| formula | symmetry | system | functional | result |
|---|---|---|---|---|
| NbRuSr₂O₆ | P4/mmm | - | MACE-MPA-0 (machine-learned potential) | frequency of the lowest Γ-point optical mode (negative values denote imaginary frequencies) -114.6 cm^-1 |
| FeMnTi₂ | P4/mmm | - | LDA | heat of formation -0.45 eV/atom |
| B20 NiSi | - | - | AM05 | density of states within about 0.2 eV of the Fermi energy 0.346 states/eV per atom |
| MoS2 | - | sheet, -2.4% biaxial strain in its plane | RPBE | frequency of the lowest Γ-point optical mode (negative values denote imaginary frequencies) 276.1 cm^-1 |